Calculated properties

formula, symmetry, case, theory, result
Ta3SnO8, P2, -, rMS-RPBEl, density of states N(E) averaged over approximately EF ± 0.4 eV 0.371 states/eV per atom
orthorhombic TaWMo2Se8, Imm2, -, rev-vdW-DF2, density of states N(E) averaged over approximately EF ± 0.4 eV 0.302 states/eV per atom
orthorhombic In3Ga3NSb5, Pmm2, -, TPSS, density of states N(E) averaged over approximately EF ± 0.4 eV 0.450 states/eV per atom
trigonal SnMo3S6Te2, P3m1, -, rMS-RPBEl, density of states N(E) averaged over approximately EF ± 0.4 eV 0.102 states/eV per atom
orthorhombic Co6Cu2AgAl6, Fmmm, -, DFT-r2SCAN, density of states N(E) averaged over approximately EF ± 0.4 eV 0.582 states/eV per atom; degree of spin polarisation around EF -51.50 %; highest spin magnetic moment among all atomic sites 1.491 μB
Nb7Co6 μ phase, -, -, MS-B86bl, density of states N(E) averaged over approximately EF ± 0.4 eV 1.004 states/eV per atom
monoclinic ordered HfZr0.25Ti0.75O, Cm, +1.6% biaxial (010) strain at constant perpendicular cell length, TM, density of states N(E) averaged over approximately EF ± 0.4 eV 0.358 states/eV per atom
trigonal Zr2TiCrS8, P-3m1, -, MS0, density of states N(E) averaged over approximately EF ± 0.4 eV 0.203 states/eV per atom; degree of spin polarisation around EF 52.66 %; highest spin magnetic moment among all atomic sites 2.789 μB
rhombohedral Ca3FeRuS8, R3m, -, DFT-r2SCAN, density of states N(E) averaged over approximately EF ± 0.4 eV 0.351 states/eV per atom; degree of spin polarisation around EF 13.91 %; highest spin magnetic moment among all atomic sites 3.044 μB
trigonal ordered InP0.5As0.5, P-3m1, -, DFT-r2SCAN, density of states N(E) averaged over approximately EF ± 0.4 eV 0.330 states/eV per atom
orthorhombic Al5Zn, Pmma, -, r2SCAN+SOC, density of states N(E) averaged over approximately EF ± 0.4 eV 0.351 states/eV per atom
ScHf2Fe9, R-3m, -, DFT-r2SCAN, density of states N(E) averaged over approximately EF ± 0.4 eV 0.552 states/eV per atom; degree of spin polarisation around EF -7.57 %; highest spin magnetic moment among all atomic sites 2.473 μB